1. magnesium germanium nitride [R3m], (11-20) facet, 6.4 Å thick layer: PET-MAD-S 1.6 (machine-learned potential) surface energy γ 1.36 J m-2
2. wurtzite magnesia [P63mc], (11-20) facet, 9.9 Å thick layer: DFT (PBE) surface energy γ 1.33 J m-2; vs measured: MgO (Fm-3m): mean surface energy 1 J/m² (298 K, in vacuum)
3. Al3Sn [I4/mmm], (100) surface, 6.4 Å film: DFT (PBEsol) surface energy γ 0.71 J m-2
4. ScAlO3 perovskite [Pnma], (001) surface, 5.0 Å film: rigid-ion Morse (force field) surface energy γ 2.11 J m-2
5. tetrapalladium sulfide [P-421c], (100) facet, 5.1 Å thick layer: DFT (LDA) surface energy γ 1.37 J m-2
6. Ag2AlSbSr [I4mm], (100) facet, 4.4 Å thick layer: DFT (PBE) (remark: doubtful: it includes the strain energy of another functional's geometry) surface energy γ 0.81 J m-2
7. CuPt-ordered In0.5Al0.5P, (11-20) facet, 6.0 Å thick layer: PBE+D3(BJ) (remark: doubtful: it includes the strain energy of another functional's geometry) surface energy γ 0.97 J m-2
8. PtCuAl4 [Cmme], (110) surface, 4.5 Å film: DFT (r2SCAN) (remark: doubtful: it includes the strain energy of another functional's geometry) surface energy γ 1.22 J m-2